Simulation summary

Hf2TaNbN4 (#25) by rVV10 -> enthalpy of formation -1.43 eV atom⁻¹